Simulation summary

With DFT-r2SCAN, we obtain for a sheet of Bi2S3 (+1% biaxial strain in its plane) an ionisation energy of 6.16 eV.
With rev-vdW-DF2, we obtain for a 2D form of Ge2SeTe (+6% biaxial strain in its plane) an ionisation energy of 5.13 eV.
With DFT-PBE, we obtain for a 2D form of GaSe an ionisation energy of 5.83 eV.
With DFT-r2SCAN, we obtain for a 2D form of WMoTe4 (+2% uniaxial strain along a shortest lattice vector, other dimensions held) an ionisation energy of 4.86 eV.
With DFT-r2SCAN, we obtain for a 2D form of NbReS4 an ionisation energy of 5.90 eV.
With DFT-PBE, we obtain for a 2D form of VS2 an ionisation energy of 5.97 eV.
Calculations on a 2D form of SnSc2Se2Te2 with DFT-HSE06 (remark: doubtful) yield an ionisation energy of 4.98 eV.
With DFT-PBEsol, we obtain for a 2D form of As4P3Br3 (-1.2% uniaxial strain along a shortest lattice vector) (remark: doubtful) an ionisation energy of 5.41 eV.
Calculations on a 2D form of GeSb2Se2Te2 with DFT (LDA) (remark: doubtful) yield an ionisation energy of 4.59 eV.
Calculations on a 2D form of SnGeS2 (+1.5% uniaxial strain in its plane, at right angles to a shortest lattice vector) with HSE06@PBE yield an ionisation energy of 5.11 eV.
Calculations on a 2D form of GeS (+1.6% uniaxial strain in its plane, at right angles to a shortest lattice vector, other dimensions held) with DFT-PBEsol yield an ionisation energy of 4.68 eV.
Calculations on a 2D form of ZnBi2Te4 with revPBE yield an ionisation energy of 5.04 eV.
With DFT-PBE, we obtain for a 2D form of SnSc2Se4 (remark: doubtful) an ionisation energy of 5.31 eV.
Calculations on a 2D form of Ti2N2FBr (+1.5% biaxial strain in its plane) with DFT-HSE06 (remark: doubtful) yield an ionisation energy of 7.23 eV.
Calculations on a sheet of BiGaTe3 (on the lattice of BiSbTe3) with rSCAN (remark: doubtful) yield an ionisation energy of 4.57 eV.
With PBEsol+D3(BJ), we obtain for a 2D form of Be2SnSe6O an ionisation energy of 6.08 eV.